Compound; System; Functional; Remark; Relative weight of the specified vibration in the band [%]
bare Mo(110); "band of the skeletal bend at N bonded to two C and two Mo (mixed with the antisymmetric Mo-N stretch of N bonded to two C and two Mo; the lower in wavenumber of 2 such; one mode per cell) at the reacting site after the step SiMe3(NMe2) → SiMe3* + NMe2*, 1.1 nm² cell"; r2SCAN+rVV10; the product may have lower forms; 37
α-cristobalite SiO₂(101) surface with 4.9 single silanol groups per nm²; "band of the rock of CH3 bonded to C (the 3rd highest in wavenumber of 3 such; one mode per cell) at the reacting site after the step O-H* + Mo(NtBu)2(NMe2)2 → O-Mo(NtBu)2(NMe2)* + HNMe2, 1.6 nm² cell"; r2SCAN+rVV10; "the product may have lower forms; less sure, as it couples to atoms that were held"; 15